TaAg2TlS4 in Ama2 by r2SCAN+rVV10 => formation energy -0.60 eV/atom
NaSr3Y(PO4)3F in P-3 by r2SCAN => formation energy -3.20 eV/atom
K2HfBr6 in P21/c by r2SCAN+rVV10 => formation energy -1.83 eV/atom
Y2La2O in P4/mmm by r2SCAN+rVV10 => formation energy -1.26 eV/atom
MnCrO4 in C2/m by r2SCAN+U => formation energy -1.87 eV/atom
Cu4RbF8 in C2/m by r2SCAN => formation energy -1.89 eV/atom
Zn3Nb2Ti4C3 in C2/c by r2SCAN => formation energy -0.58 eV/atom
Rh4CoLa2P3 in P-4m2 by r2SCAN => formation energy -1.05 eV/atom
Ba2OTe in P4/nmm by r2SCAN+rVV10 => formation energy -2.52 eV/atom
Ta2NiTe7 in C2/m by r2SCAN+rVV10 => formation energy -0.34 eV/atom
CsSbF6 in R-3m by r2SCAN => formation energy -2.80 eV/atom
Fe7B3 in P63mc by r2SCAN => formation energy -0.15 eV/atom
V2TiMnO6 in P1 by r2SCAN+U => formation energy -2.65 eV/atom
Au2PdMg4Li in R-3m by r2SCAN => formation energy -0.59 eV/atom
Mn2NdGe2 in I4/mmm by r2SCAN => formation energy -0.62 eV/atom
TaTiRa2O6 in I4/mmm by r2SCAN+U => formation energy -3.29 eV/atom
Cu2MgSr6 in Immm by r2SCAN => formation energy 0.01 eV/atom
PdCu5Y2Ba4O14 in Fmmm by r2SCAN+U => formation energy -2.09 eV/atom
PbBaNa2O4 in I-42m by r2SCAN => formation energy -1.76 eV/atom
BiPd14Mn in P4/mmm by r2SCAN => formation energy -0.15 eV/atom
AlY9Si3S21 in R3 by r2SCAN => formation energy -1.90 eV/atom
MnSrBaS3 in Cmcm by r2SCAN+rVV10 => formation energy -1.99 eV/atom
FeMnYGe2 in I-4m2 by r2SCAN => formation energy -0.52 eV/atom
CuPd6Ni2 in Fmmm by r2SCAN => formation energy -0.04 eV/atom